First-principles data

Compound & Space group & System & Method & Remark & Result \\
\hline
CoPt3Cu5 & Fmm2 & - & MACE-MPA-0 (machine-learned potential) & - & transverse acoustic velocity vT in polycrystalline form 2.073 km s⁻¹; Debye temperature derived from elastic moduli 292.8 K \\
SnLaMg2Ge & - & (100)-oriented film, thickness ≈ 9 Å, In substituted for the outermost Mg & DFT-r2SCAN & - & workfunction 3.63 eV \\
Mn4VTi3 & P4/mmm, No. 123 & neutral vanadium-on-Mn antisite defect (8-fold site), 32-atom supercell, referenced to the pure elements & DFT-r2SCAN & doubtful: the cells may be in different spin or electronic states, so their differences needn't come from the stated change & E_form -1.07 eV \\
Ti2NbSi6 & C222 & - & DFT-PBEsol & - & average DOS within approximately ±0.4 eV of the Fermi level 0.331 states/eV per atom \\
Sn3AgZr5 & P63/mcm, No. 193 & Al substituting for Ag, site fraction 1/4 & PET-OMAD-S (machine-learned potential) & - & substitution energy -0.92 eV \\
ZnMgSe2 & Pmn21, No. 31 & Al substituting for Zn, doped with 6.25% aluminum & DFT-HSE06 & - & calculated largest Eg near the Fermi energy 2.827 eV; calculated energy of the lowest unoccupied state relative to the highest occupied state 0.000 eV \\
Zn3CuAg2(0 1 0) & Cmmm, No. 65 & 19.0 Å thick layer & HSE12 & doubtful: it includes the strain energy of another functional's geometry & surface formation energy 1.10 J/m^2 \\
CuPdBiSe3 & P212121 & (010) surface, 4.0 Å film & DFT-r2SCAN & - & surface formation energy 0.52 J/m^2 \\
NiMgN(1 1 0) & P4/mmm, No. 123 & 13.2 Å thick layer & DFT-r2SCAN & doubtful & workfunction 4.11 eV \\
SnInBr3(10-11) & R-3, No. 148 & 12.8 Å thick layer & DFT-PBEsol & - & calculated E_gap 1.76 eV \\
In3MoZr4 & P4/mmm, No. 123 & Ta substituting for Zr (13-fold site), site fraction 1/16 & PBEsol+DMFT & - & long-time d-shell moment in the paramagnet (maximum over sites) 0.063 μ_B; largest instantaneous d-shell magnetic moment 1.687 μ_B \\
SnY2CaN & P4/mmm, No. 123 & - & r2SCAN+D3(BJ) & - & average DOS within approximately ±0.4 eV of the Fermi level 0.385 states/eV per atom \\
CoSrSeO6 & P312, No. 149 & - & DFT-PBEsol & - & lowest optical phonon frequency at Γ (imaginary shown as negative) 123.4 cm⁻¹ \\
AlAs & - & Cu substituting for Al, site fraction 1/16 & TASK & doubtful: the moment doesn't fit the electron count, so bands are partly filled on this k-mesh & total spin magnetic moment of the cell 0.876 μ_B; largest local magnetic moment (spin contribution) 0.221 μ_B \\
ZrIBr2 & Ama2 & Te substituting for I, 1 in 8 & HSE06+D3(BJ) & doubtful: the cells may differ in a second way, such as a distortion that only some of them made, so their differences needn't come from the stated change & substitution energy 0.68 eV \\
Cd2Mg2S3Se & R3m, No. 160 & - & MS1 & - & calculated largest Eg near the Fermi energy 1.831 eV; calculated energy of the lowest unoccupied state relative to the highest occupied state 1.831 eV \\
Ag3Au & C2/m, No. 12 & neutral vacant Ag site (next to 8 Ag and 4 Au), 36 atoms/cell & vdW-DF-C09 & - & average DOS within approximately ±0.4 eV of the Fermi level 0.267 states/eV per atom \\
Sn2IrEu(0 1 0) & Cmcm, No. 63 & 16.5 Å thick layer & HISS & - & average DOS within approximately ±0.2 eV of the Fermi level 0.331 states/eV per atom; electron spin polarization in an energy window around EF 3.67 %; largest local magnetic moment (spin contribution) 6.993 μ_B \\
SnPd2Sc2 & P4/mbm, No. 127 & Pb substituting for Sn, site fraction 1/6 & optB88-vdW & doubtful: it includes the strain energy of another functional's geometry & substitution energy 0.47 eV \\
Ga6Cu6Zr & Immm, No. 71 & - & DFT-r2SCAN & - & unit cell dimension a 5.129 Å; cell length b 8.288 Å; c-axis lattice parameter 8.502 Å \\
Hf4CN3 & P-3m1, No. 164 & - & r2SCAN+D3(BJ)-ATM & - & V/N 11.8 A^3/atom \\
CaAs & P-62m & (10-10) surface, 4.5 Å film & BEEF-vdW & - & average DOS within approximately ±0.2 eV of the Fermi level 0.310 states/eV per atom \\
Rh4PtV3 & Amm2, No. 38 & - & BEEF-vdW & doubtful: it includes the strain energy of another functional's geometry & mixing enthalpy with respect to Amm2 V3Rh5 and Amm2 V3Pt5 0.007 meV per atom \\
BiAu4Pd5(1 1 0) & P4/mmm, No. 123 & 7.1 Å thick layer & r2SCAN+SOC & doubtful: the cells may differ in a second way, such as a distortion that only some of them made, so their differences needn't come from the stated change & workfunction 4.99 eV \\
Cu5Au2Pd4(1 0 0) & C2/m, No. 12 & 12.8 Å thick layer & optB88-vdW & - & workfunction 4.88 eV \\
Pt3CoFe4 & I4/mmm, No. 139 & - & EAM (force field) & without LO-TO splitting & highest optical phonon frequency at Γ 261 cm⁻¹ \\
MoSTe & Pmmn, No. 59 & - & rVV10 & - & calculated E_gap 0.62 eV \\
Ta2Hf2C3N & Pmmm, No. 47 & neutral C-on-N antisite defect, 32-atom supercell, referenced to the pure elements & DFT-r2SCAN & - & E_form 1.15 eV \\
ZrHf3Sc4N8 & R-3m, No. 166 & C substituting for N (next to 2 Hf, 3 Sc and 1 Zr), site fraction 1/16 & DFT-HSE06 & doubtful: it includes the strain energy of another functional's geometry & substitution energy 1.73 eV \\
Cu2P & P4/nmm & - & PET-MAD-S 1.6 (machine-learned potential) & - & bulk modulus K 132 GPa \\
GeSiN2O & Cc, No. 9 & - & DFT-PBEsol & - & threshold energy for strong absorption (10 per micrometer) 5.161 eV; R at 589 nm 11.19 %; optical constant n at 589 nm 2.006; k (589 nm) 0.000; optical constant n at 193 nm 2.324; k (193 nm) 0.622 \\
RuRbF6 & - & (11-20)-oriented film, thickness ≈ 8 Å, Br substituted for the outermost F & DFT-r2SCAN & - & net magnetic moment μ 0.38 μ_B/atom \\